compound & space group & system & functional & remark & result \\
\hline
2H-moly disulfide & P6$_{3}$/mmc & nickel substitutional on molybdenum (Ni$_{Mo}$), growth conditions chosen to minimise the dopant's formation energy, chemical potentials of -0.71 eV (Ni) and -2.27 eV (Mo) referenced to the elements & r2SCAN+rVV10 with HSE06 band edges & a lower state may be missing; not checked against measurements & defect formation energy of the -1 charge state for E$_{F}$ at the valence band edge 3.75 eV; defect formation energy of the -2 charge state for E$_{F}$ at the valence band edge 5.00 eV; defect formation energy with E$_{F}$ halfway between the VBM and CBM 3.02 eV \\
alpha-aluminum(III) oxide & - & boron substitutional on aluminum (B$_{Al}$), atoms exchanged with reservoirs of the pure elements & HSE06 & not checked against measurements & defect formation energy of the -2 charge state for E$_{F}$ at the valence band edge 17.49 eV \\
ZrO$_{2}$ (zirconium(IV) oxide) & Pca2$_{1}$ & interstitial manganese (Mn$_{i}$), under the most favourable growth conditions for the dopant, Δμ_Mn = 0 eV relative to the elemental phase & r2SCAN with HSE06 band edges & a lower state may be missing; not checked against measurements & defect formation energy of the +4 charge state for E$_{F}$ at the valence band edge -8.08 eV; defect formation energy of the +3 charge state for E$_{F}$ at the valence band edge -5.98 eV; defect formation energy of the +2 charge state for E$_{F}$ at the valence band edge -3.37 eV; defect formation energy of the +1 charge state for E$_{F}$ at the valence band edge -0.02 eV; defect formation energy of the 0 charge state for E$_{F}$ at the valence band edge 4.04 eV; defect formation energy of the -1 charge state for E$_{F}$ at the valence band edge 8.25 eV \\
rutile titanium(IV) oxide & - & tungsten substitutional on titanium (W$_{Ti}$), growth conditions chosen to minimise the dopant's formation energy, chemical potentials of 0 eV (W) and -3.66 eV (Ti) referenced to the elements & r2SCAN with HSE06 band edges & not checked against measurements & defect formation energy of the +2 charge state for E$_{F}$ at the valence band edge -5.52 eV; defect formation energy of the 0 charge state for E$_{F}$ at the valence band edge 0.25 eV; defect formation energy with E$_{F}$ halfway between the VBM and CBM -2.14 eV \\
3C-carborundum & F$\bar{4}$3m & chlorine substitutional on carbon (Cl$_{C}$), growth conditions chosen to minimise the dopant's formation energy, chemical potentials of -1.8 eV (Cl) and -0.59 eV (C) referenced to the elements & r2SCAN with HSE06 band edges + a hydrogenic model with r2SCAN's band mass & not converged with the cell's size; not checked against measurements & defect formation energy of the 0 charge state for E$_{F}$ at the valence band edge 6.54 eV \\
GaAl7N8 & Cm & Si on N's site, an ordered alloy, on the 2a site with 3 Al + 1 Ga neighbours at a mean 1.91 Å, in the growth that favours it most, with chemical potentials relative to the elements of -1.24 eV for Si and -1.3 eV for N & r2SCAN with HSE06 band edges + a polaron self-interaction correction & not checked against measurements & defect formation energy of the 0 charge state for E$_{F}$ at the valence band edge 8.73 eV; defect formation energy with E$_{F}$ halfway between the VBM and CBM 8.73 eV \\
alpha-SnO & P4/nmm & vanadium (V, which isn't a vacancy) on Sn's site, in the growth that favours it most, with chemical potentials relative to the elements of -2.4 eV for V and 0 eV for Sn & r2SCAN+rVV10 with HSE06 band edges & an unsure finite-size correction; not checked against measurements & defect formation energy of the +1 charge state for E$_{F}$ at the valence band edge 1.67 eV; defect formation energy of the 0 charge state for E$_{F}$ at the valence band edge 1.81 eV; defect formation energy of the -1 charge state for E$_{F}$ at the valence band edge 2.88 eV; defect formation energy with E$_{F}$ halfway between the VBM and CBM 1.80 eV \\
ZnInGaO4 & R3m & Sb on Zn's site, in the growth that favours it most, with chemical potentials relative to the elements of 0 eV for Sb and -0.92 eV for Zn & r2SCAN with HSE06 band edges + a hydrogenic model with r2SCAN's band mass & not checked against measurements & defect formation energy of the 0 charge state for E$_{F}$ at the valence band edge 1.77 eV \\